Calculated properties

| Formula | Space group | Case | Theory | Remark | Result |
|---|---|---|---|---|---|
| Hf2Sn3S4Se6 | P3m1, trigonal | -0.75% equibiaxial strain in (0001) | PET-OMat-S+D3(BJ) (machine-learned potential) | - | strain energy Es 1.220 meV/atom; average in-plane stress (tensile positive) -1.119 GPa |
| Cd5Se4Te | R3m | +1% biaxial strain in the (11-20) plane | Stillinger-Weber (force field) | - | strain energy Es 1.774 meV/atom; average in-plane stress (tensile positive) 0.975 GPa |
| Mg6Si2NF | Fm-3m, cubic | -0.8% equibiaxial strain in (111) | PET-MAD-S 1.6 (machine-learned potential) | - | strain energy Es 0.992 meV/atom; average in-plane stress (tensile positive) -1.317 GPa |
| Au2AgIn2Sn | R3m, rhombohedral | -3.6% (0001) biaxial strain, out-of-plane dimension fixed | r2SCAN | doubtful | strain energy Es 34.55 meV/atom |
| CuCr2S4 | I4_1/amd, tetragonal | -1% equibiaxial strain in (001) | SevenNet-0 (machine-learned potential) | - | strain energy Es 1.391 meV/atom; average in-plane stress (tensile positive) -1.312 GPa |
| CS2 | Cmce, orthorhombic | +1.5% equibiaxial strain in (010) | r2SCAN+D3(BJ) | - | strain energy Es 0.322 meV/atom; average in-plane stress (tensile positive) 0.124 GPa |
| low-temperature monoclinic BaBiO3 | P2_1/c, monoclinic | +1% equibiaxial strain in (001) | r2SCAN | - | strain energy Es 2.092 meV/atom; average in-plane stress (tensile positive) 2.297 GPa |
| CdZrF6 | P-31c, trigonal | -1% equibiaxial strain in (0001) | PET-MAD-S 1.6 (machine-learned potential) | - | strain energy Es 0.273 meV/atom; average in-plane stress (tensile positive) -0.288 GPa |